First-principles data

[PBEsol] β-Si3N4(10-10) functionalized with NH2 at 4.5/nm² and NH at 4.5/nm², band of the symmetric N-C stretch of CH3 bonded to N (3 modes per cell) at the reacting site after the step N-H* + Hf(NMe2)4 → N-Hf(NMe2)3* + HNMe2, 1.3 nm² supercell (remark: not checked against measurements; the product may have lower forms; rough, from few k-points): absolute IR intensity A per cell (E ∥ surface, both directions summed) = 590 km/mol
[r2SCAN+rVV10] amorphous SiO2 with 4.1 OH/nm², band of the O-C stretch of CH3 bonded to O (one mode per cell) at the reacting site after the step O-H* + SiMe3(OMe) → O-SiMe2(OMe)* + CH4, 1.5 nm² supercell (remark: not checked against measurements; one small patch, and a learned potential made the glass; the product may have lower forms): IR band intensity per simulation cell (electric field along the surface normal) = 5.1 km/mol
[PBEsol] clean Si(111)-2×2 with adatoms, band of the antisymmetric Ge-H stretch of GeH3 bonded to Si (4 modes per cell) at the reacting site after the step Ge2H6(g) → GeH3* + GeH3* (at an adatom and the nearest rest atom (bare Si and bare Si)), 1.5 nm² supercell (remark: not checked against measurements; the product may have lower forms; rough, from few k-points): absolute IR intensity A per cell (E ∥ surface, both directions summed) = 610 km/mol
[PBEsol] amorphous InGaZnO4 with 6.9 OH/nm², band of the rock of CH3 bonded to Ga (the higher in wavenumber of 2 such; 2 modes per cell) at the reacting site before the step O-GaMe2* + H2O → O-GaMe(OH)* + CH4 (earlier: GaMe3 binds at O-H and loses Me as CH4), 1.2 nm² supercell (remark: not checked against measurements; one small patch, and a learned potential made the glass; noisy force constants; rough, from few k-points): absolute IR intensity A per cell (E ∥ surface, both directions summed) = 48 km/mol
[rev-vdW-DF2] pristine Ru(0001) slab, band of the umbrella of CH3 bonded to C (4 modes per cell) at the reacting site after the step SiH3(NiPr2) → SiH3* + NiPr2*, 1.0 nm² supercell (remark: not checked against measurements; the product may have lower forms): IR band intensity per simulation cell (electric field along the surface normal) = 6.2 km/mol